the RPA on a second structure type (on r2SCAN's orbitals) run on ZrNH in F-43m, type: ZrBeSi finished: RPA relative energy of the ZrBeSi-type structure = 14 meV atom⁻¹